{"formula": "GaInSSe", "case": "freestanding sheet", "xc": "DFT (r2SCAN)", "theoretical direct gap E_g,dir [eV]": 2.421}
{"formula": "CoPt2Ni intermetallic", "sg": "Pmmm, orthorhombic", "xc": "DFT (PBEsol)", "ΔH_f [eV per atom]": -0.1}
{"formula": "LaThAg4", "sg": "P6/mmm", "case": "1 + 1 superlattice", "xc": "DFT (r2SCAN)", "density of states within about 0.4 eV of the Fermi energy [states/eV per atom]": 0.757, "shear modulus (VRH average) [GPa]": 23.61, "E_VRH [GPa]": 63.59, "elastic stiffness coefficient c11 [GPa]": 123.2, "elastic stiffness coefficient c12 [GPa]": 73.16, "elastic stiffness coefficient c13 [GPa]": 51.59}
{"formula": "hafnium zirconium niobium nitride HfZrNb2N4", "sg": "Pmc21, orthorhombic", "case": "(2+2) SL", "xc": "DFT (PBE)", "density of states within about 0.4 eV of the Fermi energy [states/eV per atom]": 0.376}
{"formula": "IrPt intermetallic", "sg": "P-3m1, trigonal", "case": "(4+4) SL", "xc": "WC", "density of states within about 0.4 eV of the Fermi energy [states/eV per atom]": 1.385}
{"formula": "NiCoPt2Fe2Mn2", "sg": "Pc, monoclinic", "case": "(2+2) SL", "xc": "MACE-MPA-0 (machine-learned potential)", "ΔH_f [eV per atom]": 0.0}
{"formula": "CaAlIn", "sg": "Imma", "case": "1 + 1 superlattice", "xc": "DFT (PBEsol)", "ΔH_f [eV per atom]": -0.4}
{"formula": "Hf4CN3", "sg": "C2/m, monoclinic", "xc": "DFT (PBE)", "V/N [Å³/atom]": 12}
{"formula": "Ga2SeS", "case": "sheet, two layers, parallel, Se over S", "xc": "PBE+D3(BJ)", "lattice constant a [Å]": 3.689, "avg. NN distance r_NN [Å]": 2.419, "separation of the outermost nuclei along the surface normal [Å]": 13.24, "center-to-center interlayer distance [Å]": 8.486}
{"formula": "Si", "case": "sheet, two layers, parallel, Si over a hollow", "xc": "rev-vdW-DF2", "lattice constant a [Å]": 3.844, "avg. NN distance r_NN [Å]": 2.320, "separation of the outermost nuclei along the surface normal [Å]": 3.868, "center-to-center interlayer distance [Å]": 3.192}
{"formula": "BNbO4", "sg": "I41/amd", "xc": "rSCAN", "remark": "doubtful: it includes the strain energy of another functional's geometry", "ΔH_f [eV per atom]": -2.8}
{"formula": "stannic selenide (SnSe2)", "case": "freestanding sheet", "xc": "r2SCAN+D3(BJ)", "lattice constant a [Å]": 3.821, "avg. NN distance r_NN [Å]": 2.712, "separation of the outermost nuclei along the surface normal [Å]": 3.154}
{"formula": "LuIr3B2", "sg": "P6/mmm", "xc": "SCAN", "density of states within about 0.4 eV of the Fermi energy [states/eV per atom]": 0.271}
{"formula": "GaS", "case": "sheet", "xc": "r2SCAN+D3(BJ)", "lattice constant a [Å]": 3.575, "avg. NN distance r_NN [Å]": 2.327, "separation of the outermost nuclei along the surface normal [Å]": 4.587}
{"formula": "MoWRu4Co2 intermetallic", "sg": "P-6m2, hexagonal", "case": "(2+2) SL", "xc": "DFT (PBE)", "density of states within about 0.4 eV of the Fermi energy [states/eV per atom]": 1.175, "near-E_F spin polarization [%]": -5.75, "largest local magnetic moment (spin contribution) [μB]": 1.368}
{"formula": "indium gallium telluride InGaTe2", "case": "freestanding sheet, two monolayers in the same orientation, tellurium above tellurium", "xc": "PBE+D3(BJ)", "lattice constant a [Å]": 4.184, "avg. NN distance r_NN [Å]": 2.696, "separation of the outermost nuclei along the surface normal [Å]": 14.73, "center-to-center interlayer distance [Å]": 9.394}
{"formula": "GaAlNAs", "sg": "Pmm2, orthorhombic", "xc": "DFT (PBEsol)", "ΔH_f [eV per atom]": -0.4}
{"formula": "MnBi2Te4", "case": "sheet, two layers, turned 180°, Te over Te", "xc": "DFT (PBE)", "magnetization M [μB/atom]": 0.7}
{"formula": "Au6Rb2P2IBr", "sg": "P3m1, trigonal", "case": "(1+1) SL", "xc": "DFT (PBEsol)", "shear modulus (VRH average) [GPa]": 8.02, "E_VRH [GPa]": 20.21, "elastic stiffness coefficient c11 [GPa]": 39.49, "elastic stiffness coefficient c12 [GPa]": 16.02, "elastic stiffness coefficient c13 [GPa]": 9.34, "elastic stiffness coefficient c33 [GPa]": 10.43}
{"formula": "germanium carbide (GeC)", "case": "freestanding sheet, two monolayers in the same orientation, carbon above carbon", "xc": "hybrid DFT (HSE06)", "electron affinity χ [eV]": 3.0}
{"formula": "CoIr intermetallic", "sg": "P-6m2, hexagonal", "case": "(3+3) SL", "xc": "DFT (PBE)", "magnetization M [μB/atom]": 0.8}
{"formula": "magnesium zinc cadmium telluride MgZnCd2Te4", "sg": "Pmm2, orthorhombic", "case": "(1+1) SL", "xc": "DFT (PBEsol)", "m_e* [m0]": 0.09}
{"formula": "barium strontium zirconium oxide BaSrZr2O6", "sg": "Pmma, orthorhombic", "case": "(2+2) SL", "xc": "DFT (PBE)", "V/N [Å³/atom]": 15}
{"formula": "HfS2", "case": "sheet, two layers, parallel, S over S", "xc": "HSE06@PBE", "theoretical direct gap E_g,dir [eV]": 2.945}
{"formula": "Zn2C2Co3Ni3", "sg": "R-3m, rhombohedral", "case": "(2+2) SL", "xc": "DFT (PBE)", "density ρ [g/cm³]": 7.992, "avg. NN distance r_NN [Å]": 2.017, "lattice constant a [Å]": 5.309, "c lattice constant [Å]": 25.92, "average distance from Ni to its 2 nearest neighbors [Å]": 1.884, "average distance from Co to its 2 nearest neighbors [Å]": 1.866}
{"formula": "Nb2CO", "sg": "R-3m, rhombohedral", "xc": "DFT (PBEsol)", "lattice constant a [Å]": 3.153, "c lattice constant [Å]": 15.63, "density ρ [g/cm³]": 7.916, "avg. NN distance r_NN [Å]": 2.189, "average distance from C to its 6 nearest neighbors [Å]": 2.134}
{"formula": "TaSSe", "case": "freestanding sheet, untwisted bilayer, Se facing a hollow of the other layer", "xc": "PBE+D3(BJ)", "theoretical energy gap [eV]": 0.0}
{"formula": "indium gallium aluminum phosphide In2GaAlP4", "sg": "Pmm2, orthorhombic", "xc": "SevenNet-0 (machine-learned potential)", "V/N [Å³/atom]": 23}
{"formula": "Ir4Pd3Au3 intermetallic", "sg": "Pmmn, orthorhombic", "case": "(2+2) SL", "xc": "DFT (PBEsol)", "ΔH_f [eV per atom]": 0.3}
{"formula": "tungsten(IV) sulfide (WS2)", "case": "freestanding sheet, bilayer, 180° twist, S on top of S", "xc": "PBE+D3(BJ)", "bilayer binding energy [J/m2]": 0.366}
{"formula": "orthorhombic SiS2", "sg": "Ibam", "xc": "DFT (LDA)", "m_e* [m0]": 0.86}
{"formula": "Ga4PAsSb2", "sg": "Cm, monoclinic", "xc": "PET-OMat-S (machine-learned potential)", "ΔH_f [eV per atom]": -0.2}